| Compound | Space group | Functional | ρ_calc [g/cc] | Energy relative to competing phases [meV atom⁻¹] | Atomisation energy per atom [eV per atom] | Fermi-level density of states [per eV per atom] |
|---|---|---|---|---|---|---|
| Co7FeMn4Si4 | #38 | r2SCAN meta-GGA | 7.51 | 20 | 4.78 | 0.25 |